PET-OMat-S (machine-learned potential) run on CoPdSi2 (P21), (001) surface, 4.6 Å film finished: surface formation energy = 0.88 J/m^2
DFT (LDA) run on PdNiAl3 (#156) finished: D(E) averaged from about 0.2 eV below to about 0.2 eV above E_F = 0.245 states/eV per atom, polycrystalline shear modulus in the Voigt-Reuss-Hill approximation = 81.02 GPa, VRH-averaged elastic modulus E = 205.8 GPa, single-crystal elastic constant C11 = 244.4 GPa, single-crystal elastic constant C12 = 101.4 GPa, single-crystal elastic constant C13 = 89.94 GPa
DFT-PBEsol run on BaSi2 (P6/mmm), (11-20) surface, 16.4 Å film (remark: doubtful) finished: D(E) averaged from about 0.2 eV below to about 0.2 eV above E_F = 0.412 states/eV per atom
DFT-PBE run on CdPtF6 (#148), Bi-for-Pt substitution, 1 of 4 replaced finished: energy of substitution = -2.96 eV